Calculated properties

Compound	System	Functional	Remark	Trap energy E_T − E_V for the +2/+1 transition, with respect to the a-InGaZnO4 valence band [eV]
V_O defect in the interface region of a-Al2O3 on a-InGaZnO4	5.1 Å into the amorphous InGaZnO4 from interface 1, at a site bonded to 2 Ga + 2 Zn	TASK	one site in one model; one charge is only metastable; includes a wider rearrangement of the stack; not converged with the cell's size; a lower structure may be missing; the same calculation in HSE06 missed its lab check	3.56